Computed values

| Compound | Space group | Case | Method | Remark | Result |
|---|---|---|---|---|---|
| beta-Si3N4 | P63/m | O on N's site next to a vacancy of N, on the N site with 3 Si neighbours at a mean 1.73 Å and the N site with 3 Si neighbours at a mean 1.74 Å, net spin 0 μB at charge -2 and 1 μB at charge -3 | r2SCAN | - | mass-weighted atomic displacement between the relaxed -2 and -3 charge states 2.32 amu^½ Å; max. atomic displacement, -2/-3 0.26 Å |
| HF2⁻-induced Si-H bond rupture in the SiH2(CH3)-H cluster of hydrogen-rich SiC or SiCO in water | - | 3 additional explicit H₂O, etchant at 1 mol L⁻¹, associative reaction path | DLPNO-CCSD(T)/CBS//B3LYP-D4 plus ωB97M-V/SMD solvation | this method missed its lab check | Gibbs energy of activation at 25 °C taken as the largest increase from the reactants or any preceding minimum 87.7 kJ mol⁻¹; log₁₀(k_TST/s⁻¹) per bond (25 °C, [etchant] = 1 M) -2.6 |
| β-Ga2O3 | C2/m | Be on Ga's site next to Be on Ga's site, charge -1, spin 1/2, on the Ga site with 4 O at a mean 1.84 Å and the Ga site with 4 O at a mean 1.84 Å, about Cs symmetry, nucleus: O with 2 Be at 1.81 Å and 1 Ga at 2.12 Å, with the most spin | HSE06 | - | ¹⁷O principal hyperfine coupling constant (smallest in magnitude) 70.9 MHz; ¹⁷O principal hyperfine coupling constant (middle by magnitude) 73.4 MHz; largest-magnitude principal value of the ¹⁷O hyperfine tensor -327 MHz; core correction A1c to the ¹⁷O Fermi-contact hyperfine coupling 114 MHz |
| unpassivated CuO(111) surface | - | top Cu atom (originally bonded to 3 O) carrying 2 Me2amd (the surface has 2 H on its O atoms; Me2amd = N,N'-dimethylacetamidinate), periodic surface cell, 1.39 nm² in area | r2SCAN+rVV10 | a state may be metastable; crowded by its periodic images; r2SCAN+rVV10 distorts this crystal's cell | net Bader charge on the Cu atom 0.99 e; total Bader charge of the ligands -0.88 e; Cu atom outward displacement 1.06 Å; shortest surface bond of the Cu atom 1.90 Å; remaining surface coordination of the Cu atom, ligands excluded 1 |
| W/1T-PtS2 monolayer (single adatom) | - | - | r2SCAN+rVV10 | - | d_min(adatom–S) at the saddle point of the lowest-energy hopping path 2.24 Å; height above the topmost atom of the clean surface at the saddle point of the lowest-barrier hop 1.02 Å; Bader charge at the transition state for the most favourable hop 1.03 e; abs(μ_spin) on the adatom (Hirshfeld, easiest-hop saddle) 2.97 μB |
| interstitial H in amorphous In-Zn-O with an In/Zn atomic ratio of 2/1 | - | simulation cell of 168 atoms, sample ID 8 | HSE06 + transition-state theory with r2SCAN prefactors | a learned potential made the glass; the activation energy is too high, to judge by measurements; corrected for the glass's own relaxation | defect diffusivity at 100 °C in charge state +1, as log10(D in cm²/s) -16.9; defect diffusivity at 200 °C in charge state +1, as log10(D in cm²/s) -13.5; defect diffusivity at 300 °C in charge state +1, as log10(D in cm²/s) -11.4; defect diffusivity at 400 °C in charge state +1, as log10(D in cm²/s) -9.8 |
| N(ads) on Rh(111) precovered with acac (C5H7O2) at 1.9 ligands/nm² | - | 1.57 nm² cell, acac: acetylacetonate | r2SCAN+rVV10//rev-vdW-DF2 | the same calculation in rev-vdW-DF2 missed its lab check on clean surfaces; the slab's lower magnetic state isn't used; the clean surface's cell may differ in width | ΔΔE_ads vs. clean surface (positive = weaker binding) 0.00 eV |
| N vacancy near the interface of pseudomorphic Al0.25Ga0.75N on GaN(0001) | - | 4.2 Å into the GaN from interface 1, the Ga face, (0001), of GaN against Al0.25Ga0.75N, total charge +2, reaction: H in the N vacancy → the vacancy + H on a nearby anion | HSE06 + transition-state theory with a kT/h prefactor | one path at one site in one model; not checked against measurements | log10 of the zero-point-energy-corrected forward reaction frequency in Hz (s⁻¹) at 125 °C -17.6; log10 of the zero-point-energy-corrected forward reaction frequency in Hz (s⁻¹) at 400 °C -4.9 |
| the reaction SiH2Cl2* → SiHCl2* + H* on Si-terminated PtSi(011) (axes b < a < c) precovered with 5.1 F per nm² | - | 1.58 nm² cell | harmonic transition-state theory on rev-vdW-DF2 | this method missed its lab check on clean surfaces' barriers | 200 °C forward rate constant, log10(k/s⁻¹) 6.8; 300 °C forward rate constant, log10(k/s⁻¹) 7.6; 400 °C forward rate constant, log10(k/s⁻¹) 8.2; common logarithm of the rate constant of the back reaction in s⁻¹ per site, at 300 °C and unit coverages 8.5 |
| (-111) facet of monoclinic HfO2 hydroxylated to 2.3 terminal and 2.3 bridging OH sites per nm² | - | band of the antisymmetric Hf-O stretch of O bonded to two Hf and Ru (mixed with the antisymmetric Hf-O stretch of O bonded to three Hf and Ru; Ru-C stretch of CH bonded to two C and Ru; one mode per cell) at the reacting site after the step O-H* + RuCp2 → O-Ru(C5H5)* + CpH, computational cell 1.3 nm² in area | PBEsol | not checked against measurements; the product may have lower forms; less sure, as it couples to atoms that were held | integrated IR absorption intensity per cell, polarised along the surface normal 2.7 km/mol |
| uncovered (100) face of copper | - | O atom (bonded to O, and to 2 Cu of the surface; one of 2 alike) of intact adsorbed O3, areal coverage of 0.99 per square nanometer | RPBE ΔSCF on r2SCAN+rVV10 geometries | at best metastable, as a reacted form is lower | O 1s binding energy (referenced to the Fermi level, calibrated to one measured line) 530.88 eV |
| amorphous HfF4 | - | reaction Hf(Me2amd)2* + F* + H(Me2amd)(g) → Hf(Me2amd)3* + HF(g) (Me2amd = N,N'-dimethylacetamidinate) at a top Hf atom (originally bonded to 6 F), 1.39 nm² cell | ωB97M-V//r2SCAN+rVV10 | not checked against measurements; a state may be metastable; one site of one small amorphous model | reaction energy ΔE for taking up the ligand 1.00 eV |
| cubic GaAs | - | O interstitial (O(i)), charge -2, Td symmetry, local vibrational mode: the only one, 3-fold degenerate | RPBE at r2SCAN's lattice | - | vibrational wavenumber in the harmonic approximation using a cell with 64 sites and a single k point 381 cm⁻¹ |
| sapphire (Al2O3) | - | La-La pair (La(Al)–La(Al)), ground-state structure at each charge state q | HSE06 | the supercell may bias an open shell's anisotropy; a charge isn't stable at this strain; not checked against measurements | ΔE_form at ε_vol = +1.5% (hydrostatic), q = -1, EF at VBM -924 meV; strain-induced shift in formation energy under +2% in-plane biaxial strain on (001), q = -1, EF = E_VBM -2540 meV |
| monoclinic ordered Sc0.125Al0.875N | Cm, monoclinic | Pb atom occupying a Sc lattice site (Pb(Sc)), alloy with an ordered atomic arrangement | HSE06 | a charge may not be stable; this method missed its lab check on levels | E_ZPL (hole capture, initial charge 0) 3.77 eV; Franck–Condon relaxation energy on hole trapping by the 0 charge state 0.93 eV; ⟨ħω⟩ (h⁺ capture, initial q = 0) 73 meV; lower-bound estimate of the Huang–Rhys parameter S for hole trapping in charge state 0 12.8; crossing-point barrier for nonradiative multiphonon hole capture by the center in charge state 0 2.15 eV; vertical emission energy for radiative hole capture by the 0 state 2.83 eV |
| tetragonal SrTiO3 | I4/mcm | Rh on Ti's site, charge +1, spin 1, about C1 symmetry, nucleus: O with 1 Ti at 1.92 Å, 1 Rh at 1.99 Å and 2 Sr at 2.71 Å, 1.99 Å from the atom with the most spin | DD-PBE0 on HSE06 geometries | some of the distortion may be the host's own | ¹⁷O A_iso -0.10 MHz; anisotropic part b of the ¹⁷O hyperfine interaction (A∥ = a_iso + 2b) -2.48 MHz; ¹⁷O CQ -5.40 MHz; Voronoi atomic spin population ρ 0.021 electrons |